Computed values

* InGa2Al2As4P [Cm]: MACE-MPA-0 (machine-learned potential) longitudinal speed of sound in a polycrystal 5.070 km/s, transverse speed of sound in a polycrystal 2.707 km/s, elastic Debye temperature 312.1 K
* CoPtNi [I4mm]: DFT (PBEsol) longitudinal speed of sound in a polycrystal 5.283 km/s, transverse speed of sound in a polycrystal 2.833 km/s, elastic Debye temperature 410.1 K